{"compound": "Mn2RhGa", "space_group": "Pmmn", "method": "r2SCAN meta-GGA", "E_form [eV per atom]": -0.4}
{"compound": "KInF3", "space_group": "Fm-3m", "method": "r2SCAN meta-GGA", "E_form [eV per atom]": -2.6}
{"compound": "AgZnMo2F16", "space_group": "I4/m", "method": "r²SCAN+U", "E_form [eV per atom]": -2.3}
{"compound": "AgGaTe2", "space_group": "P-4m2", "method": "r²SCAN+rVV10", "E_form [eV per atom]": -0.3, "experiment": "AgGaTe2 (I-42d): formation enthalpy -0.3099 eV/atom (298 K, EMF)"}